Simulation summary

## α-cristobalite SiO₂(101) with a single-silanol density of 4.9 nm⁻², band of the Si-O stretch of OH bonded to Si (2 modes per cell) at the reacting site before the step O-Ru(C5H5)* + H2O + H2O → O-Ru(OH)* + CpH + H2O (earlier: RuCp2 binds at O-H and loses Cp as CpH), in-plane cell area of 1.6 nm²
rev-vdW-DF2 results
remark: such values missed their lab check in r2SCAN+rVV10
harmonic wavenumber (intensity-weighted mean): 887 cm-1

## wurtzite GaN in P63mc, As on N's site next to B on Ga's site, charge +4, C1 symmetry, local vibrational mode: the highest of 5 found about its light atoms, an asymmetric N-B-N stretch
PBEsol at r²SCAN's lattice results
remark: further local modes may be missing
harmonic wavenumber: 1159 cm-1

## O/Ru(0001) at θ = 1/4 ML, hcp hollow sites, (2×2), band of the symmetric Ru-O stretch of O bonded to three Ru and Ti (the lower in wavenumber of 2 such; one mode per cell) at the reacting site after the step TiCl4 → TiCl3* + Cl*, in-plane cell area of 1.0 nm²
r²SCAN+rVV10 results
remark: such values missed their lab check in r2SCAN+rVV10; the product may have lower forms
harmonic wavenumber: 342 cm-1

## bare (110)-oriented Mo, band of the C-H stretch of CH3 bonded to three Mo (one mode per cell) at the reacting site before the step Me* → CH2* + H* (earlier: Me is adsorbed alone), in-plane cell area of 1.1 nm²
rev-vdW-DF2 results
remark: such values missed their lab check in r2SCAN+rVV10
harmonic wavenumber: 2798 cm-1